With B3LYP-D4/C-PCM, we obtain for the first intermediate in the aqueous oxidation of the Ga-Sb bond of GaCl2(H2O)-SbH2 (a cluster model of GaSb) by Br2 (3 further explicit waters, etchant at 1 mol/L, multistep oxidation; at this point: with the bond whole and no new group other than water on the metal after the oxidant has split) a length of the Ga–Sb bond to the leaving group of 2.689 Å.
With B3LYP-D4/C-PCM, we obtain for the second intermediate of Ga-Sb bond breaking in the aqueous etching of GaSb by HF (modeled with the Ga(OH)2(H2O)-SbH2 cluster) (3 further explicit waters, etchant at 1 mol/L, a path on which the metal first binds the new group; at this point: with the bond broken and a new group other than water on the metal) a length of the Ga–Sb bond to the leaving group of 4.223 Å, a Ga–F distance to the incoming group of 1.800 Å and an entering group–reaction centre–leaving group bond angle of 88 deg.
Calculations on the second intermediate of Ga-Sb bond breaking in the aqueous etching of GaSb by HBr (modeled with the GaCl2(H2O)-SbH2 cluster) (3 further explicit waters, etchant at 1 mol/L, its parts already together, a path on which the metal first binds the new group; at this point: with the bond whole and a new group other than water on the metal) with B3LYP-D4/C-PCM yield a length of the Ga–Sb bond to the leaving group of 2.658 Å, a Ga–Br distance to the incoming group of 2.366 Å and an entering group–reaction centre–leaving group bond angle of 110 deg.
Calculations on the reaction intermediate for Ga–Sb bond cleavage by OH⁻ in the GaSb cluster model Ga(OH)2(H2O)-SbH2 in aqueous solution (3 further explicit waters, etchant at 1 mol/L, hydrolysis; at this point: with the bond broken and no new group other than water on the metal) with B3LYP-D4/C-PCM yield a length of the Ga–Sb bond to the leaving group of 4.298 Å.
With B3LYP-D4/C-PCM, we obtain for the second intermediate of Ga-Sb bond breaking in the aqueous etching of GaSb by HCl (modeled with the GaCl2(H2O)-SbH2 cluster) (3 further explicit waters, etchant at 1 mol/L, its parts already together, a path on which the metal first binds the new group; at this point: with the bond whole and a new group other than water on the metal) a length of the Ga–Sb bond to the leaving group of 2.655 Å.